Calculations on trigonal BaGaGeH (P3m1, No. 156) with GGA-PBEsol (remark: without LO-TO splitting) yield a top optical phonon of 1153 cm⁻¹.

With GGA-PBE, we obtain for rhombohedral AgNCO (R3m, No. 160) a mean electron mass of 0.75 electron masses.

Calculations on rhombohedral AlBN<sub>2</sub> (R3m, No. 160) (uniaxial [0001] strain of -0.5%) with PET-OMAD-S (machine-learned potential) yield a volume of 8.2 Å³ per atom.

With PET-OMAD-S (machine-learned potential), we obtain for cubic In<sub>4</sub>SbP<sub>3</sub> (P-43m, No. 215) a longitudinal speed of sound in a polycrystal of 4.288 km/s, a transverse speed of sound in a polycrystal of 2.331 km/s and an elastic Debye temperature of 256.5 K.